Simulation summary

Formula	Space group	Theory	Bulk modulus B [GPa]
Y2HfTe4S	Pnma	r2SCAN+rVV10	59
Ba4AsTe2Br	I4/mmm, No. 139	r2SCAN+rVV10	31
SnTc2Br6	P3, No. 143	r²SCAN	20
La4Pd2ThTe8	P21	r2SCAN+rVV10	54
KLiAgSbSeS3	P1, No. 1	r2SCAN+rVV10	31
CoReN2	P-6	r²SCAN	259
Ba2AgO3	Cmcm, No. 63	r²SCAN	79
Na5Au3Hf4O12	C2/m, No. 12	r²SCAN	95
Cu3S2	R3m, No. 160	GGA-PBEsol	102
Pd2GaSn3	R-3m, No. 166	r²SCAN	93
La3AcSi4O13	P-1	r²SCAN	83
TcGaGe	Cmcm, No. 63	GGA-PBEsol	187
Ti3AsS3	P6_3/m, No. 176	r²SCAN	71
Rb2BaHfO4	P2/c, No. 13	r2SCAN+rVV10	75
Ta3WN4	P-6m2	GGA-PBEsol	375
chalcopyrite zinc tin diarsenide	I-42d, No. 122	r2SCAN+rVV10	65
Ta2CS2	P3m1	r2SCAN+rVV10	82
CaAl2ThO6	P2_1/m, No. 11	r²SCAN	196
Cs2Ru8Ir4Al7Ge3Si2	P4mm, No. 99	r2SCAN+rVV10	77
InGa3Se5	P1, No. 1	r²SCAN	21
LaAlSi2	P-3m1, No. 164	r²SCAN	79
In5Se7	R-3, No. 148	r2SCAN+rVV10	41
In2Te2S	Imm2, No. 44	r2SCAN+rVV10	25
Ba3FeMo2O12	C2/c, No. 15	r²SCAN	64
ordered In0.8Ga0.2As	I-4, No. 82	r2SCAN+rVV10	63
cesium aluminum tungstate	P-3m1, No. 164	r²SCAN	36
Rb2BeSe2	Ibam, No. 72	r2SCAN+rVV10	26
Nb2OsAl3	P6_3/mmc, No. 194	r²SCAN	190
Ti11GeSi4	I422	r²SCAN	143
AcOsGe3	Pm-3n	r²SCAN	109
CdBe4Te5	I-4m2, No. 119	r2SCAN+rVV10	57
Sr3ZrSi2O9	P2_1/c, No. 14	r²SCAN	101